Computed values

1. Sc$_{3}$ZrO [P4/mmm, No. 123]: r²SCAN atomic volume 18.9 Å³ per atom
2. Ba3Ga4Ge2 [C2/m]: r²SCAN atomic volume 28.1 Å³ per atom